Simulation summary

DFT-LDA gives AlGaIn2P4 (space group P3m1, No. 156) (ordered, space group P3m1, 30% unlike pairs) (remark: doubtful: it includes the strain energy of another functional's geometry) an energy relative to the P3m1 order with 20% unlike pairs of -0.357 meV/atom.
DFT (PBE) predicts that CdMgO4Zn2 (space group P3m1, No. 156) (ordered, space group P3m1, 30% unlike pairs) has an energy relative to the P3m1 order with 20% unlike pairs of -5.123 meV/atom.
HSE06 hybrid DFT gives Mg2CdZnO4 (space group P3m1) (P3m1 order with 40% unlike pairs) (remark: doubtful: it includes the strain energy of another functional's geometry) an energy relative to the P3m1 order with 20% unlike pairs of -0.481 meV/atom.
Stillinger-Weber (force field) gives Hg4S2SeTe (space group P3m1, No. 156) (ordered, space group P3m1, 40% unlike pairs) an energy relative to the P3m1 order with 20% unlike pairs of 0.136 meV/atom.
PW91 predicts that Hf2SSeTe2 (space group P3m1, No. 156) (ordered, space group P3m1, 30% unlike pairs) (remark: doubtful: it includes the strain energy of another functional's geometry) has an energy relative to the P3m1 order with 20% unlike pairs of 5.909 meV/atom.
DFT-LDA predicts that Zn4S2SeTe (space group P3m1) (P3m1 order with 40% unlike pairs) (remark: doubtful: it includes the strain energy of another functional's geometry) has an energy relative to the P3m1 order with 20% unlike pairs of 0.694 meV/atom.
PET-OMat-S (machine-learned potential) predicts that MgCdZn2S4 (space group P3m1) (P3m1 order with 40% unlike pairs) has an energy relative to the P3m1 order with 20% unlike pairs of 3.056 meV/atom.
r2SCAN meta-GGA gives Ge2SbTe5Y (space group P3m1, No. 156) (ordered, space group P3m1, 10% unlike pairs) (remark: doubtful: it includes the strain energy of another functional's geometry) an energy relative to the P3m1 order with 20% unlike pairs of 60.57 meV/atom.